* monoclinic HfO2 (P21/c), F on O's site, on the O site with 3 Hf neighbours at a mean 2.08 Å, net spin 0 μB at charge +1 and 1 μB at charge 0: HISS (remark: the host also self-traps holes; such values missed their lab check) vertical luminescence energy for valence-band hole capture, initial defect charge 0 5.15 eV